Simulation summary

Compound, Case, Theory, Bond length from La to the ligand's O on N [Å], Shortest La–Ow bond distance [Å], Longest La–O(aqua) distance [Å]
aqueous [La(NH2OH)(H2O)7]³⁺, "dodecahedral, singlet, ligand bound by 1 O on N, protonated at amine N; ligand, in any protonation state: hydroxylamine", B3LYP-D4/C-PCM with no outer waters, 2.462, 2.622, 2.693